Computed values

r²SCAN with semicore states run on low-density a-InGaZnO4 (ρ = 5.53 g/cm³), O atom (bonded to 2 In and 1 Ga at 1.87 to 2.01 Å), defect-free, melt-quenched sample 5 (remark: such values missed their lab check; a learned potential made the glass) finished: quadrupole coupling C_Q of ¹⁷O = 5.26 MHz